With BLYP, we obtain for Li3SO4F (P-43m, no. 215) an electron band mass of 0.62 m_0. Calculations on Sr3AsBr3 (Pm-3m, no. 221) with hybrid DFT (HSE06) yield an electron band mass of 0.40 m_0. With DFT (PBEsol), we obtain for LiMgP (P63mc, no. 186) an electron band mass of 0.36 m_0. With optB86b-vdW, we obtain for CsRbIn2Br6 (Cm, no. 8) an electron band mass of 1.11 m_0. Calculations on SrCa2NSb (P4/mmm, no. 123) with DFT (PBEsol) (remark: doubtful: the gap is so narrow that the bands may be inverted) yield an electron band mass of 0.13 m_0. Calculations on Ga2ZnSnN4 (Pm, no. 6) with DFT (r2SCAN) yield an electron band mass of 0.11 m_0. Calculations on Cu2GaAlO4 (P-3m1, no. 164) with DFT (PBEsol) yield an electron band mass of 0.54 m_0. With AM05, we obtain for Au2AlBSe4 (I-4, no. 82) an electron band mass of 0.07 m_0. With WC, we obtain for YAuO2 (R-3m, no. 166) an electron band mass of 0.39 m_0. Calculations on Sn2ClF5 (I4mm) with DFT (r2SCAN) yield an electron band mass of 0.52 m_0. Calculations on CaPb4S5 (Immm, no. 71) with DFT (PBEsol) yield an electron band mass of 0.25 m_0. With GLLB-SC, we obtain for YMoN3 (Ama2, no. 40) an electron band mass of 0.80 m_0. With SOGGA11, we obtain for Ba2SrLa3N3O3 (Cm) an electron band mass of 0.79 m_0. With hybrid DFT (HSE06), we obtain for Ag2AlGaS3Te (P1) an electron band mass of 0.19 m_0. Calculations on Fr2NaGaClF5 (I4mm) with DFT (r2SCAN) yield an electron band mass of 0.44 m_0. With DFT (r2SCAN), we obtain for CdY2PbO6 (R3, no. 146) an electron band mass of 0.46 m_0.